Calculated properties

| Compound | Case | Functional | Remark | Result |
|---|---|---|---|---|
| the reaction CH2CC* → CHCC* + H* on Mo(110) | - | rev-vdW-DF2 | not checked against measurements | reaction energy (each species adsorbed separately) -0.41 eV |
| cyclo[C(CHC)CCHCHCH]* + O* → cyclo[C(CHC)CCCHCH]* + OH* on Ru(0001) | - | RPBE//rev-vdW-DF2 | not checked against measurements | reaction energy (each species adsorbed separately) 0.73 eV |
| SiOCH model surface of methylated a-SiO2 (2.8 Si-CH3/nm², 1.4 OH/nm²) | reaction BuCCH → C6H9* + H* (by C-H scission, opening one of the surface's Si-O bonds; BuCCH = 1-hexyne), A = 1.45 nm² per cell | ωB97M-V//r2SCAN+rVV10 | not checked against measurements; one patch of a glass that a learned potential made; the slab may have a lower form | reaction energy (from the separated reactants to the adsorbed products, with the surface annealed) -0.37 eV |
| clean tungsten (110) surface | reaction Mo(NtBu)2(NMe2)2 → Mo(NtBu)2(NMe2)* + NMe2* (Mo(NtBu)2(NMe2)2 = bis(tert-butylimido)bis(dimethylamido)molybdenum) at a full inhibitor layer of ethanol (bound by EtOH → C2H5O* + ½ H2; 6.7 per nm²), less one molecule per cell,, A = 1.48 nm² per cell | rev-vdW-DF2//r2SCAN+rVV10 | not checked against measurements; a product has no bond to the surface, and might desorb; the reference layer relaxed to a lower form | reaction energy (from the separated reactants to the adsorbed products) 0.91 eV |
| N-MoF5* on AlN(0001) (surface Al terminated by 75% NH2 and 25% NH3), formed by reaction of MoF6 with N-H* and elimination of HF | reaction MoF5* + H2 → MoHF4* + HF, A = 1.00 nm² per cell | HSE06-D3(BJ)//r2SCAN+rVV10 | not checked against measurements; the adsorbed by-product has given its proton to another atom; the polar slab has an unscreened field; the precursor's own reaction is doubtful; the reference surface relaxed to a lower form | reaction energy (from the separated reactants to the adsorbed products) 0.51 eV; desorption energy of the gaseous product 0.14 eV |
| CH2* + O* → CH* + OH* on Ir(211) | - | optB88-vdW//rev-vdW-DF2 | not checked against measurements | reaction energy (each species adsorbed separately) -0.03 eV |